## amorphous HfO2 surface bearing 6.7 OH groups per nm², reaction [C6H5N]H* + Ru(EtCp)2 → [C6H5N]Ru(EtCp)* + EtCpH (Ru(EtCp)2 = bis(ethylcyclopentadienyl)ruthenium) at a full inhibitor layer of aniline (bound by aniline + OH* → C6H6N* + H2O; 4.2 per nm²), less one molecule per cell,, in-plane cell area 1.19 nm²
rev-vdW-DF2//r2SCAN+rVV10 results
remark: not checked against measurements; one patch of a glass that a learned potential made
transition-state energy (relative to the separated reactants): 2.18 eV
activation barrier (from the adsorbed state): 2.87 eV
reaction energy (from the separated reactants to the adsorbed products): 1.63 eV
reaction energy (from the separated reactants to the separated products): 1.81 eV